Simulation summary

Compound & Space group & Case & Theory & Remark & Result \\
\hline
A15 AuNb3 & - & chromium dopant on a niobium site, 1 in every 24 substituted & r²SCAN & - & electronic density of states near the Fermi level (within about 0.4 eV) 1.038 states/eV per atom; spin polarization P close to the Fermi level 3.68 %; net spin magnetic moment per cell 7.294 μB; maximum spin magnetic moment on a single atom 3.215 μB \\
W3TaSe6Te2 & #25 & gallium dopant on a tungsten site (site 2 of 3), 1 in every 6 substituted & OFR2 & - & electronic density of states near the Fermi level (within about 0.4 eV) 0.498 states/eV per atom \\
GaPd2Y & #62 & - & HSE06 & - & electronic density of states near the Fermi level (within about 0.4 eV) 0.423 states/eV per atom \\
RhNb5 & #10 & - & HISS+SOC & - & electronic density of states near the Fermi level (within about 0.4 eV) 0.628 states/eV per atom \\
Ta4Al2CN & P-3m1 & neutral N vacancy, 32-atom cell & HISS+SOC & - & electronic density of states near the Fermi level (within about 0.4 eV) 0.293 states/eV per atom \\
Nb7TaN5 & #38 & - & HSE06 & - & electronic density of states near the Fermi level (within about 0.4 eV) 0.420 states/eV per atom \\
TiCu3Ag5 & Imm2 & - & r²SCAN & - & electronic density of states near the Fermi level (within about 0.4 eV) 0.555 states/eV per atom; spin polarization P close to the Fermi level 30.97 %; maximum spin magnetic moment on a single atom 1.203 μB \\
Cr2CeCSi2 & #123 & - & rMS-RPBEl & - & electronic density of states near the Fermi level (within about 0.4 eV) 1.023 states/eV per atom \\
CoLa6Te2 & #157 & - & HSE06 & - & electronic density of states near the Fermi level (within about 0.4 eV) 0.749 states/eV per atom \\
Ti5ZrC6 & #164 & neutral carbon vacancy (site 2 of 3), 48-atom simulation cell & r2SCAN+rVV10 & - & electronic density of states near the Fermi level (within about 0.4 eV) 0.181 states/eV per atom \\
fluorite-type Al2Pt & - & manganese dopant on an aluminum site, 1 in every 16 substituted & HSE06 & - & electronic density of states near the Fermi level (within about 0.4 eV) 0.335 states/eV per atom; spin polarization P close to the Fermi level -0.37 %; net spin magnetic moment per cell 4.399 μB; maximum spin magnetic moment on a single atom 4.358 μB \\
PdNiGe & P4/nmm & Mo substituting for Ni, 1 in 8 & r2SCAN+rVV10 & - & electronic density of states near the Fermi level (within about 0.4 eV) 0.430 states/eV per atom \\
L21 AlCo2Mn & - & - & TM & - & electronic density of states near the Fermi level (within about 0.4 eV) 0.625 states/eV per atom; spin polarization P close to the Fermi level 68.63 %; maximum spin magnetic moment on a single atom 2.602 μB \\
B2 TaRu & Pm-3m & - & PBEsol & - & electronic density of states near the Fermi level (within about 0.4 eV) 1.328 states/eV per atom \\
purple gold (Al2Au) & - & sodium dopant on an aluminum site, 3.12% Na doping & TM & doubtful & electronic density of states near the Fermi level (within about 0.4 eV) 0.347 states/eV per atom \\
Mo8WNb2 & #12 & - & SG4 & - & electronic density of states near the Fermi level (within about 0.4 eV) 0.535 states/eV per atom \\
antiperovskite TlCa3N & - & neutral calcium vacancy, 40-atom simulation cell & PBEsol & - & electronic density of states near the Fermi level (within about 0.4 eV) 0.680 states/eV per atom \\
GaPt2Mg & #123 & - & HSE03 & - & electronic density of states near the Fermi level (within about 0.4 eV) 0.204 states/eV per atom \\
ordered Ba0.5Sr0.5GaAl & #99 & neutral hydrogen interstitial, 24-atom simulation cell & HSE06 & - & electronic density of states near the Fermi level (within about 0.4 eV) 0.245 states/eV per atom \\
In5PdZr & #123 & neutral zirconium-on-palladium antisite, 28-atom simulation cell & LDA & - & electronic density of states near the Fermi level (within about 0.4 eV) 0.507 states/eV per atom \\
ZnIrYLa & #216 & lutetium dopant on a lanthanum site, 1 in every 8 substituted & PBEsol & - & electronic density of states near the Fermi level (within about 0.4 eV) 0.591 states/eV per atom \\
Nb5Te4 & #87 & rhenium dopant on a niobium site (12-fold site), 1 in every 25 substituted & vdW-DF2 & - & electronic density of states near the Fermi level (within about 0.4 eV) 0.553 states/eV per atom \\
HfZrTi3N5 & R3m & C substituting for N (site 3 of 5), 5% C & HSE03 & - & electronic density of states near the Fermi level (within about 0.4 eV) 0.307 states/eV per atom \\
Al2WV3C2 & #156 & - & TM & - & electronic density of states near the Fermi level (within about 0.4 eV) 0.564 states/eV per atom \\
AlZr2Sc & #123 & hafnium dopant on a zirconium site, 25% Hf doping & rev-vdW-DF2 & - & electronic density of states near the Fermi level (within about 0.4 eV) 0.956 states/eV per atom \\
La6Ir2PtNi & R3 & - & rev-vdW-DF2 & - & electronic density of states near the Fermi level (within about 0.4 eV) 0.742 states/eV per atom \\
Ag3Nb4 & #191 & - & r2SCAN+rVV10 & - & electronic density of states near the Fermi level (within about 0.4 eV) 0.901 states/eV per atom \\
Zn3Y & #62 & - & PBEsol & - & electronic density of states near the Fermi level (within about 0.4 eV) 0.473 states/eV per atom \\
MoV2Ti3 & #65 & - & r2SCAN+SOC & not the ground state; doubtful & electronic density of states near the Fermi level (within about 0.4 eV) 1.454 states/eV per atom \\
AgW3 & #221 & vanadium dopant on a tungsten site, 1 in every 24 substituted & r2SCAN+SOC & - & electronic density of states near the Fermi level (within about 0.4 eV) 0.614 states/eV per atom \\
La4Ca2As3N2 & #139 & neutral lanthanum-on-calcium antisite, 33-atom simulation cell & r2SCAN+rVV10 & - & electronic density of states near the Fermi level (within about 0.4 eV) 0.248 states/eV per atom \\
YZr2Pd9 & P4/mmm & neutral Zr-on-Pd antisite (site 1 of 4), 24-atom cell & vdW-DF-cx & - & electronic density of states near the Fermi level (within about 0.4 eV) 0.435 states/eV per atom \\